Calculated properties

fluorinated bixbyite In₂O₃(111) with 3.4 F/nm², ligand transfer F* + Al(CH3)3 → CH3* + AlF(CH3)2, which hands CH3 to a top In atom (originally bonded to 3 O and 3 F; already with 2 CH3 in place of as many F; already 2.7 Å from its original site), 1.78 nm² cell
functional: r2SCAN+rVV10
remark: this method missed its lab check on barriers; a higher saddle may lie on the way
transition-state energy (relative to the separated reactants): -1.02 eV

beta-Si₃N₄, C substituting for Si complexed with Ti substituting for Si, net spin 0 μB at charge 0 and 1 μB at charge -1, in a metastable form at charge 0
functional: HISS
remark: from an extrapolated curve; such barriers missed their lab check, and real ones can be far lower
classical capture barrier from the configuration-coordinate curves (electron capture at charge 0): 2.27 eV

hydroxylated α-Al2O3(0001), with 15.3 bridging OH per nm², reaction O-H* + InEt3 → O-InEt2* + C2H6 (first ligand exchange), 1.37 nm² cell
functional: HSE06-D3(BJ)//r2SCAN+rVV10
remark: r2SCAN+rVV10 missed its lab check on barriers
activation barrier (from the adsorbed state): 1.14 eV
transition-state energy (relative to the separated reactants): -0.38 eV
reverse barrier (from the adsorbed products): 1.82 eV
overall barrier (largest rise from any state to a later one, desorption included): 1.14 eV

GaAs (110) (clean surface, in-plane strain −3.0%), neutral In atom on Ga's site, 1.27 nm² cell
functional: r2SCAN+rVV10
mean length of the In atom's bonds to the host (in the top atomic layer): 2.56 Å
mean length of the In atom's bonds to the host (in the second atomic layer): 2.60 Å
mean length of the In atom's bonds to the host (in the third atomic layer): 2.56 Å
mean length of the In atom's bonds to the host (in the fourth atomic layer): 2.56 Å
mean length of the In atom's bonds to the host (in the sixth atomic layer): 2.55 Å

monoclinic HfO2 [P21/c], C on O's site next to a vacancy of O, on the O site with 4 Hf neighbours at a mean 2.20 Å and the O site with 3 Hf neighbours at a mean 2.08 Å, net spin 0 μB at charge +2 and 1 μB at charge +1, in a metastable form at charge +2
functional: HISS
remark: one charge is never the lowest (negative U); this method missed its lab check
transition level above valence band (+2/+1): 2.37 eV
transition level below conduction band (+2/+1): 4.21 eV

short-circuited Ru(0001)/Pca2_1-Hf₀.₅Zr₀.₅O₂(111)/Ru(0001) heterostructure, 6 cation planes thick, ordered alloy, hcp Ru strained to fit the film, abrupt single-domain model, polarization counted from cubic fluorite, with W in place of the metal of the electrode's first plane at its top interface, polarized toward the top interface
functional: TASK on r2SCAN+rVV10 geometries
remark: the same calculation in HSE06 missed its lab check; the film became distorted at an interface
electron barrier (interface that the polarization points away from): 2.11 eV
electron barrier (interface that the polarization points toward): 1.52 eV
hole barrier (interface that the polarization points away from): 3.21 eV
hole barrier (interface that the polarization points toward): 3.79 eV

rutile SnO2 [P42/mnm], Tc on Sn's site, charge 0, spin 3/2, about D2h symmetry, nucleus: Sn with 6 O at 2.06 to 2.07 Å, 3.71 Å from the atom with the most spin, mean of 4 alike, the higher in isotropic coupling's size of 2 such
functional: DD-PBE0 on HSE06 geometries
net spin on the atom (in its Voronoi cell): 0.003 electrons

AlN(10-10) (clean surface), F atom (bonded to Al of the surface) of reacted F2 (split into 2 × F (on Al)), coverage 1.08 per nm²
functional: PBEsol ΔSCF on r2SCAN+rVV10 geometries
remark: not checked against measurements; other products may be lower
core-level F 1s binding-energy shift (relative to F bonded to F in gaseous F2): -7.59 eV

zinc-blende ZnS, interstitial Ta
functional: HSE06 hybrid DFT
remark: a lower state may be missing; this method missed its lab check on levels
emission width at 300 K (hole capture at charge +1): 0.43 eV

clean rutile GeO₂ (110) surface, ordered monolayer of the alcohol C4H10O (R-OH → RO* + H*, R = butyl, H* on a surface anion)
functional: rev-vdW-DF2
remark: this kind of calculation missed its lab check; sensitive to the slab's thickness; at one density or more, protons moved, so the layer isn't quite the equation's product
packing density with the lowest energy per molecule (out of 2.8, 3.74 and 4.2): 2.80 molecules/nm²

a-InZnO (In:Zn = 1:5), O atom (neighbours Zn at 1.91 Å (which has 4 O), Zn at 1.99 Å (5 O), In at 2.16 Å (6 O), In at 2.28 Å (5 O)), defect-free, quenched sample 5, 1 eV broadening, energy scale calibrated to ZnO's measured peak
functional: LAK with a full core hole on r2SCAN geometries
remark: such values missed their lab check; a learned potential made the glass
onset of the O K-edge absorption (where the cross-section reaches 0.25 Mb): 531.79 eV
centroid of the O K-edge absorption (over 528 to 548 eV): 538.68 eV
peak energy of the O K-edge absorption (1st of 3 peaks): 533.4 eV
peak energy of the O K-edge absorption (2nd of 3 peaks): 539.4 eV
peak energy of the O K-edge absorption (3rd of 3 peaks): 541.9 eV

the reaction Ni(EtCp)2* → Ni(cyclo[C(CHCH3)CHCHCHCH])(EtCp)* + H* on Ni/Si-terminated NiSi(111) precovered with 2.6 H per nm², 1.54 nm² cell
functional: RPBE//rev-vdW-DF2
activation barrier from the adsorbed reactant: 0.89 eV
energy of the transition state less that on the clean surface, both relative to the gas: 0.48 eV

cleavage of one Al–F bond in adsorbed Al(N(CH₃)₂)F₂ to give adsorbed Al(N(CH₃)₂)F and F on Al-terminated Ni₂Al₃(10-11)
functional: RPBE//rev-vdW-DF2
activation barrier from the adsorbed reactant: 0.50 eV
energy of the transition state relative to the gas-phase reactant: -1.45 eV

InGaZnO₄ (amorphous), O atom (bonded to 2 In, 1 Ga and 1 Zn; 2.65 Å from the defect) at an O vacancy holding one H (charge -1; as H on metal; the missing O was bonded to 1 Ga and 3 Zn; nearest metals Zn at 1.6 Å, Zn at 1.8 Å, Ga at 1.9 Å, Zn at 2.0 Å and In at 3.4 Å)
functional: LAK on r2SCAN geometries
remark: such values missed their lab check; a learned potential made the glass; metals trap two of the electrons, and in HSE06 such forms are almost never as stable as charge +1
quadrupole coupling C_Q of ¹⁷O: 1.71 MHz

a-InGaZnO (In:Ga:Zn = 3:1:1), O atom (bonded to 1 In, 1 Ga and 1 Zn; 2.53 Å from the defect) at interstitial H (charge -1; as H on metal; nearest metals In at 1.9 Å, In at 1.9 Å, Ga at 3.2 Å, Ga at 3.3 Å and Ga at 3.3 Å)
functional: r2SCAN meta-GGA
remark: such values missed their lab check; a learned potential made the glass; usually not the lowest form at this charge
quadrupole coupling C_Q of ¹⁷O: 4.58 MHz
field-gradient asymmetry η: 0.85

the gas-phase protolysis Pt(CH3)2(cod) + HN(CH3)2 → Pt(N(CH3)2)(CH3)(cod) + CH4, cod: 1,5-cyclooctadiene
functional: ωB97M-V//ωB97X-D3(BJ)
remark: this method missed its lab check on transition metals' reaction enthalpies
reaction enthalpy at 298 K: 0.9 kJ/mol
Gibbs energy of reaction at 100 °C and 1 bar: 17.2 kJ/mol
Gibbs energy of reaction at 200 °C and 1 bar: 21.8 kJ/mol
Gibbs energy of reaction at 300 °C and 1 bar: 26.5 kJ/mol
Gibbs energy of reaction at 400 °C and 1 bar: 31.3 kJ/mol

Mo(CH2CHCH2)Cp(CO)2 adsorbed on Mo(321) precovered with 10.8 H per nm², 1.67 nm² cell
functional: rev-vdW-DF2
remark: this method missed its lab check on clean surfaces; an adsorbate's ring lies on the surface, and has nearly left its metal; an adsorbed state may be short-lived
change in adsorption energy from the clean surface (positive if weaker): 2.63 eV

aqueous oxidation of the Si-H bond of Si-H at a corner of a ten-atom cage cut from silicon and capped with H, as on a (111) face (a cluster model of silicon) by ClO⁻, 3 further explicit waters, etchant at 1 mol/L, multistep oxidation
functional: ωB97M-V/C-PCM//B3LYP-D4
remark: this method missed its lab check
Gibbs energy of the reactant complex relative to the separated reactants (25 °C): 34.0 kJ/mol
Gibbs energy of the first transition state relative to the separated reactants (Si-O forms, 25 °C): 55.6 kJ/mol
Gibbs energy of the intermediate relative to the separated reactants (adduct, 25 °C): 41.1 kJ/mol
Gibbs energy of the second transition state relative to the separated reactants (H-O forms, Si-H breaks and O-Cl breaks, 25 °C): 93.2 kJ/mol
Gibbs energy of the product complex relative to the separated reactants (25 °C): -364.7 kJ/mol

amorphous phase of Na₂Si₂O₅, one N2 molecule, at one cell's lowest site, centred 2.44 Å from the nearest atom of the undisturbed glass, closest contact N to Na 2.48 Å
functional: PBE0-D3(BJ) on r2SCAN+rVV10 geometries
remark: not checked against measurements; a learned potential made the glass
solution energy (from the free gas, negative if bound): -0.03 eV

amorphous HfO2 on amorphous InGaZnO4, Hf on Ga's site with added H (charge +2; 2.3 Å into the amorphous InGaZnO4 from the interface; nearest its centre are O at 1.1 Å, H at 1.4 Å and Hf at 1.4 Å) in a stack
functional: PBEsol on HSE06 geometries
remark: atoms' shifts narrowly missed their lab check; one small model of the interface; includes a wider rearrangement of the stack
initial-state In 3d binding-energy shift caused by the defect (one atom 2.9 Å from the defect's centre): 0.37 eV
initial-state O 1s binding-energy shift caused by the defect (one atom 3.2 Å from the defect's centre): 0.23 eV
initial-state In 3d binding-energy shift caused by the defect (one atom 3.3 Å from the defect's centre): 0.41 eV
initial-state Zn 2p binding-energy shift caused by the defect (one atom 3.3 Å from the defect's centre): 0.58 eV
initial-state In 3d binding-energy shift caused by the defect (one atom 3.5 Å from the defect's centre): 0.51 eV
initial-state O 1s binding-energy shift caused by the defect (one atom 3.5 Å from the defect's centre): 0.39 eV

a-InGaZnO (In:Ga:Zn = 3:2:1), In atom (bonded to 6 O; 3.54 Å from the defect) at interstitial H (charge -1; as a hydroxyl; nearest metals Ga at 2.3 Å, Ga at 2.5 Å, In at 2.6 Å, In at 3.1 Å and In at 3.2 Å)
functional: r2SCAN meta-GGA
remark: not checked against measurements; a learned potential made the glass; metals trap two of the electrons, and in HSE06 such forms are almost never as stable as charge +1; includes a lasting rearrangement of the glass; without the cell's charged background, about 0.2 eV higher per unit of positive charge; with the core hole its sign may differ
initial-state In 1s binding-energy shift (relative to its element's mean in the defect-free film): 0.13 eV
initial-state In 1s binding-energy shift (relative to the same atom without the defect): -0.05 eV

La₂O₃ (bulk) [P-3m1], etch reaction 1/2 La2O3(s) + 3 Hacnac(g) → La(acnac)3(g) + 1.5 H2O(g) (acnac = 4-iminopent-2-en-2-olate)
functional: ωB97M-V//r2SCAN+rVV10
remark: only r2SCAN+rVV10 has a lab check's verdict
overall reaction energy per atom removed: 0.75 eV

W adatom on pseudomorphic 2 ML Pt/Ru(0001)
functional: r2SCAN+rVV10
remark: the added element's arrangement is assumed
distance to the nearest Pt atom (at the easiest hop's saddle): 2.32 Å
height above the clean surface's outermost atom (at the easiest hop's saddle): 1.70 Å
Bader charge (at the easiest hop's saddle): 1.07 e
magnitude of its Hirshfeld spin moment (at the easiest hop's saddle): 0.51 μB

second intermediate in the aqueous cleavage of the Si-N bond of Si(NH2)(OH)2-N(SiH3)2 (a cluster model of silicon nitride) by two HF, 3 further explicit waters, etchant at 1 mol/L, its parts already together, associative path; at this point: adduct
functional: ωB97M-V/SMD//B3LYP-D4
Si-N Wiberg bond order (bond to the leaving group): 0.58
intrinsic atomic orbital charge on the central Si: 1.84 e
intrinsic atomic orbital charge on the leaving N: -1.33 e